Calculated properties

* bare molybdenum(110), MoCl5 adsorbed on a full inhibitor layer of (dimethylamino)trimethylsilane (bound by SiMe3(NMe2) → SiC5H14N* + ½ H2; 2.0 per nm²), less one molecule per cell,, lateral cell area: 1.54 nm²: r²SCAN+rVV10 shortest adsorbate–surface Cl–Mo distance (Cl of the adsorbate, Mo of the surface) 2.45 Å, nearest molecule-to-surface Mo-Mo distance 2.63 Å, vertical position of the precursor's Mo atom relative to the topmost non-hydrogen atom of the unperturbed layer, positive above -2.5 Å, net Bader charge on the adsorbed molecule -1.97 e
* a-MoO₃ with 4.1 OH/nm² (Mo native oxide model), MoCl5 adsorbed on a full inhibitor layer of ethanol (bound by EtOH + OH* → C2H5O* + H2O; 3.4 per nm²), less one molecule per cell,, lateral cell area: 1.46 nm²: r²SCAN+rVV10 (remark: one patch of a glass that a learned potential made) shortest adsorbate–surface Cl–Mo distance (Cl of the adsorbate, Mo of the surface) 2.50 Å, shortest adsorbate–surface Mo–O distance (Mo of the adsorbate, O of the surface) 1.82 Å, vertical position of the precursor's Mo atom relative to the topmost non-hydrogen atom of the unperturbed layer, positive above 0.6 Å, net Bader charge on the adsorbed molecule -0.28 e